{"compound": "(10-12) BaSnGe₃O₉ surface", "space_group": "P-6c2", "method": "r2SCAN", "remark": "may be polar", "surface energy [J/m2]": 1.24}
{"compound": "Ba2La2O5", "space_group": "Cmce", "system": "(001) surface", "method": "r2SCAN", "surface energy [J/m2]": 0.79}
{"compound": "La3ScO6", "space_group": "R-3", "system": "(0001) surface", "method": "r2SCAN", "remark": "perhaps lowered by a distortion", "surface energy [J/m2]": 1.03}
{"compound": "(001) intermetallic La₃Al₂ surface", "space_group": "Immm", "method": "r2SCAN", "surface energy [J/m2]": 0.91}
{"compound": "calcium aluminum oxide (Ca₆Al₇O₁₆)", "space_group": "I-43d", "system": "(110) surface plane", "method": "r2SCAN", "surface energy [J/m2]": 1.24}
{"compound": "(10-10) Hf₂SnC MAX phase surface", "method": "r2SCAN", "surface energy [J/m2]": 1.67}
{"compound": "(10-10) intermetallic TbMgPd surface", "space_group": "P-62m", "method": "r2SCAN", "surface energy [J/m2]": 1.13}
{"compound": "(010) NiMnO₂F₂ surface", "space_group": "P2/c", "method": "r2SCAN+U", "surface energy [J/m2]": 0.79}